Calculated properties

At the r2SCAN+rVV10 with the gap of HSE06, with independent particles level, ScGdO3 (space group Pnma, #62) shows a k_film(193 nm) of 0.15 and a Re(ñ) of the film at 193 nm of 2.80.
According to r2SCAN meta-GGA, a (21-30)-oriented surface of Ni5Lu (space group P6/mmm, #191) has a surface energy per unit area of 2.27 J/m2.
According to r2SCAN meta-GGA, a (11-22)-oriented surface of epsilon-TiO has a surface energy per unit area of 1.82 J/m2.
According to r2SCAN meta-GGA, Ag2HgGeSe4 (space group I-42m) has a volume per atom of 26.6 Å³ per atom.
At the AMSET (on r2SCAN's bands) level, AuAlO2 (space group R-3m) shows an electron mobility in the photodiode of 114.4 cm2/V·s and a hole mobility in the photodiode of 194.6 cm2/V·s.
According to r2SCAN+rVV10, ZnPtCe (space group Pnma, #62) (remark: the magnetic order is undecided) has a largest atom-resolved magnetic moment of 0.86 μ_B, a saturation magnetic polarisation J_s of 0.19 T, a magnitude of the spin polarisation P at the Fermi energy of 55 % and an E(lowest non-FM order) − E(FM) of 0.0 meV per magnetic atom.
At the HSE06+D3 level, ZnHgS2 (space group R3m, #160) shows a formation energy of -0.57 eV/atom.
According to r2SCAN meta-GGA, a (312)-oriented surface of SnZnHf5Sb2 (space group Cmcm, #63) has a work function φ of 4.00 eV.
According to DFT (PBEsol), Th2AsN2 (space group P-3m1, #164) has an intrinsic resistivity at 300 K of 153.5 uOhm cm.
According to r2SCAN+U, Sr2MnGe2O7 (space group P-421m) has a volume per atom of 15.2 Å³ per atom.
According to HSE06 hybrid DFT, CuRb3Te2 (space group R-3c, #167) has a theoretical bandgap energy of 2.80 eV.
At the r2SCAN with the gap of HSE06, with independent particles level, HfCu2Na2S4 (space group C2/m, #12) (gap: HSE06, wavelength: 2000, height: 400) shows a largest principal refractive index at 2000 nm of 2.76.
According to HSE06 hybrid DFT, hexagonal ZnTe (space group P6_3mc, #186) has a minimum vertical separation between the two lowest conduction bands near the CBM (HSE06, up to 5 eV) of 0.06 eV and a larger of the electron and hole density-of-states effective masses (HSE06) of 0.452 mₑ.
At the DFT (PBEsol) level, half-Heusler NiTiSb shows a mass density of 7.49 g/cm^3, an energy relative to competing phases of 49 meV per atom and a Fermi-level density of states of 1.06 per eV per atom.
According to r2SCAN meta-GGA, Cr2BaO4 (space group Pmmn, #59) has a largest atom-resolved magnetic moment of 2.38 μ_B, a saturation magnetic polarisation J_s of 0.00 T and an E(lowest non-FM order) − E(FM) of -36 meV per magnetic atom.
According to r2SCAN+rVV10, ZrCu2Tl2Te4 (space group C222, #21) has an incompressibility of 33 GPa.